First-principles data

HSE06 gives tetragonal AlGa2ZnBa (I-4m2, No. 119) ([001] axis strained by +2%, remaining dimensions unchanged) a computed band gap of 0.00 eV.
r²SCAN+D3(BJ)-ATM gives trigonal Zr3S5Te (P3m1, No. 156) a density of states within about 0.2 eV of the Fermi level of 0.199 states/eV per atom.